sanguite (potassium copper trichloride) (P2$_1$/c, #14), (010)-oriented surface, 13.7 Å slab by vdW-DF2 (remark: not the ground state) -> net magnetic moment μ 0.20 μB/atom
TiGe$_2$ (titanium digermanide) (P6$_2$22, #180) by GGA-PBEsol -> ΔH$_f$ -0.51 eV atom⁻¹
LaAgMoWO$_8$ (I-4, #82) by LDA -> directionally averaged hole effective mass (harmonic mean) 5.725 m_0
Pt$_2$Pd$_7$ (P-62m, #189), (10-10)-oriented surface, 13.1 Å slab by r²SCAN -> E$_{vac}$ − E$_F$ 5.42 eV
Y$_2$SiS (I4$_1$/amd, #141), (100)-oriented surface, 11.2 Å slab by MS-PBEl (remark: doubtful: it includes the strain energy of another functional's geometry) -> surface formation energy 0.68 J/m2
A15 molybdenum, (001)-oriented surface, 5.6 Å slab by r²SCAN -> avg. NN distance r$_{NN}$ 2.504 Å, vertical distance between the film's topmost and bottommost nuclei 4.772 Å, shortest interatomic distance d$_{min}$ 2.386 Å
Zr$_6$C$_5$ (C2/m, #12), germanium substituting for carbon (site 1 of 3), substituted fraction x = 1/15 by TM (remark: doubtful: it includes the strain energy of another functional's geometry) -> substitution energy E$_{sub}$ 2.61 eV
Pt$_3$NiSe$_8$ (R-3m, #166), gold substituting for platinum, substituted fraction x = 1/12 by vdW-DF3-opt2 (remark: doubtful: it includes the strain energy of another functional's geometry) -> substitution energy E$_{sub}$ 1.52 eV
Nb2CuSn (P4/mmm), neutral Cu vacancy, 32-atom cell, from the pure elements by HSE06 (remark: doubtful: it includes the strain energy of another functional's geometry) -> energy of formation 1.99 eV
Ta$_3$AlB$_8$ (P6/mmm, #191), neutral aluminum vacancy defect, 48-atom supercell, elemental reference states by r²SCAN+D3(BJ)-ATM (remark: doubtful) -> energy of formation -0.26 eV
Sc$_3$NO$_3$ (P2$_1$/m, #11), (010)-oriented surface, 4.7 Å slab by GGA-PBEsol -> IP 5.03 eV
GeS$_2$ (germanium disulfide) (P4$_2$/nmc, #137), tellurium substituting for sulfur, substituted fraction x = 1/16 by HSE06+D3(BJ) -> substitution energy E$_{sub}$ 1.11 eV